[HSE06] Si, substitutional Pt atom, charge -1, spin 1/2, about C1 symmetry, nucleus: Si with 4 Si at 2.35 to 2.36 Å, 3.73 Å from the atom with the most spin (remark: not the lowest state that a search found; the ground state is unsure; the isotropic part lacks core polarization): eigenvalue of A(²⁹Si) closest to zero = -28.6 MHz, ²⁹Si principal hyperfine coupling constant (intermediate in magnitude) = -29.8 MHz, largest-magnitude principal value of the ²⁹Si hyperfine tensor = -40.0 MHz